Computed values

According to GGA-PBEsol, Ba$_2$IrCu [R3m] ((0001) plane strained biaxially by +1.5%) has a lowest Γ-point phonon frequency excluding acoustic modes (imaginary reported as negative) of 57.49 cm-1.

At the LDA level, Ca$_8$SnGeP$_2$ [I4/mmm] shows a compression modulus of 43 GPa.